formula & space group & theory & formation energy per atom [eV per atom] \\
\hline
ScNaSSe & R3m & PBEsol & -1.60 \\
CdYAuGa & F-43m & PET-OMat-S (machine-learned potential) & -0.53 \\
RuMoSi4C6 & P3m1 & PBEsol & 0.13 \\
InLa2 & I4/mmm & LDA & -0.39 \\
Cd2SSe & I-42d & PET-OMat-S (machine-learned potential) & -0.63 \\
InLuZn & P-62m & SevenNet-l3i5 (machine-learned potential) & -0.40 \\
Hf2InGa & P4/mmm & MS2 & -0.38 \\
Ti2PtAl5 & Cmmm & r2SCAN & -0.69 \\
BaSnSeTe & Pmm2 & PBEsol & -1.05 \\
HfCuGa2 & P4/mmm & HSE06 & -0.42 \\
SrCaNI & R-3m & SCAN+rVV10 & -1.46 \\
HfTeH2 & Pmn2_1 & RPA@r²SCAN & -0.54 \\